First-principles data

PET-MAD-S 1.6 (machine-learned potential) gives trigonal Pb₃S₂Se (space group P3̄m1, no. 164) a minimum optical phonon frequency ω_min at the Γ point (imaginary modes negative) of 40.14 cm⁻¹.